{"formula": "thermal ALD of Mo on Mo(110) from MoOF4, then Al(CH3)3", "case": "doses: 10 Pa for 2 s then 100 Pa for 10 s, with 5 s purges", "xc": "a mean-field microkinetic model on RPBE//rev-vdW-DF2 (worse than guessing on published processes)", "remark": "this model missed its lab check; saturation is unsure, as dense layers rebuild the surface; no growth of Mo, with solid C favoured; that may be false, as this functional puts deposition too far uphill; not yet steady", "net Mo atom uptake per ALD cycle at 300 °C [atoms/nm²]": 0.00}